1. diffusion of the Al vacancy along the Σ3 (112)[1-10] symmetric tilt grain boundary in L12 Al3Sc: RPBE (remark: not checked against measurements) defect segregation energy, E_seg, from the Al3Sc bulk to the boundary (negative for attraction) -0.19 eV